First-principles data

clean W(110), surface W atom (bonded to H and 10 W, and to C of the adsorbate; level with the adsorbate-free surface's top heavy atom; one of 2 alike) beside reacted EtI (split into C2H5 (on W) and I (on W)), coverage 0.88 × 10¹⁴ cm⁻² by r2SCAN on r2SCAN+rVV10 geometries (remark: other products may be lower) => Bader atomic charge q(W) in the electronic ground state 0.22 e, Bader atomic charge q(W) in the core-hole final state, hole charge counted -0.36 e, range of initial-state W 4f7/2 core-level shifts among like atoms (max − min) 0.07 eV